Calculated properties

| formula | symmetry | case | theory | energy of substitution [eV] |
|---|---|---|---|---|
| In3Ga2As2Sb3 | C2 | Ge substituting for As (next to 4 In), 1 in 6 | r2SCAN | 1.1 |